When the reaction HCOOH* → HCO* + OH* on Ru(10-15) precovered with 1.2 dmbd per nm² (1.69 nm² cell, dmbd: 2,3-dimethylbutadiene) is calculated with RPBE//rev-vdW-DF2 (remark: the clean surface's cell may differ in width), the energy of the transition state less that on the clean surface, both relative to the gas is 0.01 eV.